DFT results

| Compound | Space group | Case | Method | Heat of formation [eV per atom] | experimental value |
|---|---|---|---|---|---|
| SrHgO2 | P63/mmc | - | r²SCAN | -1.9 | - |
| Ag$_{2}$Cl$_{6}$Mn | P-31m, no. 162 | - | r2SCAN+U | -0.8 | - |
| IrTe2 | P-3m1 | no spin | r²SCAN | -0.3 | - |
| B$_{4}$EuRe$_{4}$ | P4$_{2}$2$_{1}$2, no. 94 | - | r²SCAN | -0.3 | - |
| I$_{6}$TiV$_{2}$ | P-31m, no. 162 | - | r2SCAN+U+rVV10 | -0.9 | - |
| GdOI | Pmmn | - | PBE | -2.6 | - |
| Bi3CrO6 | P21/m | - | r2SCAN+U | -1.6 | - |
| BaMn$_{2}$PSi | P4/mmm, no. 123 | - | r²SCAN | -0.7 | - |
| ordered K$_{0.2}$Li$_{0.8}$Br | P2$_{1}$, no. 4 | - | r²SCAN | -1.8 | - |
| Dy$_{3}$InN | Pm-3m, no. 221 | - | PBE | -1.0 | - |
| Al$_{4}$C$_{4}$Mg | R-3m, no. 166 | - | HSE06 | 0.1 | - |
| ordered MnW$_{0.5}$Mo$_{0.5}$O$_{3}$ | P1, no. 1 | - | r2SCAN+U | -2.0 | - |
| F$_{8}$IrPt | C2, no. 5 | - | r²SCAN | -1.5 | - |
| Fe$_{3}$IrY$_{2}$ | P6$_{3}$/mmc, no. 194 | - | PBE | -0.3 | - |
| Fe$_{4}$ScTa | F-43m, no. 216 | - | PBE | -0.2 | - |
| KCo2F7 | I4/mmm | - | r2SCAN+U | -2.3 | - |
| barium fluorogermanate | P4$_{2}$/mcm, no. 132 | - | r²SCAN | -3.3 | - |
| ScSe$_{3}$Y | Pnma, no. 62 | - | r2SCAN+rVV10 | -2.0 | - |
| AgF$_{6}$Pa | R-3m, no. 166 | - | r²SCAN | -3.3 | - |
| Ag$_{2}$BiS$_{4}$Y | Imma, no. 74 | - | r²SCAN | -0.9 | - |
| Al$_{3}$CuMg$_{2}$ | P6$_{3}$/mmc, no. 194 | - | r²SCAN | -0.1 | - |
| NaMoF4 | P2/c | - | r²SCAN | -2.7 | - |
| HO$_{2}$Sm | P6$_{3}$mc, no. 186 | - | vdW-DF-cx | -2.5 | - |
| LuBiO3 | Pnma | - | r2SCAN+rVV10 | -2.5 | - |
| ZrAuGa | F-43m | - | HSE06 | -0.6 | - |
| FeOs$_{3}$Th$_{2}$ | P6$_{3}$/mmc, no. 194 | - | r²SCAN | -0.2 | - |
| PdCl2 | C2/m | - | r2SCAN+rVV10 | -0.7 | PdCl2 (phase not stated): formation enthalpy -0.585 eV/atom (298 K) |
| KLuW2O8 | C2/c | - | r²SCAN | -2.8 | - |
| HfO$_{3}$Yb | Pnma, no. 62 | - | HSE06 | -3.4 | - |
| barium digermanide | P4$_{2}$/mmc, no. 131 | - | r²SCAN | -0.6 | - |
| Ge$_{2}$NiO$_{6}$Pt | Cmmm, no. 65 | - | r2SCAN+U | -1.4 | - |
| Co$_{6}$Ge$_{4}$MgMn$_{2}$ | P6/mmm, no. 191 | - | r²SCAN | -0.1 | - |